Calculated properties

Within HSE06, interstitial C near the interface of SiO2 on 4H-SiC(1-100) (1.1 Å into the amorphous SiO2 from interface 1, bonded to 1 C + 1 O at charge +2, bonded to 1 O + 2 Si at charge -2) (remark: one site in one model; this method missed its lab check) is found to have a (+1/0) charge transition level above the VBM of 4H-SiC of 1.44 eV, a +1/0 ionization level below the CBM of 4H-SiC of 1.70 eV, a defect level (+1/0) above E_V of a-SiO2 of 3.61 eV and a (+1/0) charge transition level below the CBM of amorphous SiO2 of 3.86 eV.
oxygen vacancy in a metal-insulator-metal structure with amorphous Al2O3 and Pt(111) electrodes (7.5 Å from the electrode's outer plane at interface 1, in the amorphous Al2O3, at a site bonded to 3 Al, 9.9×10¹³ per cm²) was studied in r2SCAN (remark: one site in one model; includes another atom's leaving its site; includes a wider rearrangement of the stack; a lone defect's would differ; not checked against measurements), where its defect formation energy at the electrode Fermi level, referenced to O2 molecules equals 3.44 eV, its energy to transfer this site's O into an inner interstitial site of the electrode (negative if energetically favourable) equals 4.32 eV and its reaction energy for moving this site's oxygen atom to the nearer interface (negative = exothermic) equals 2.45 eV.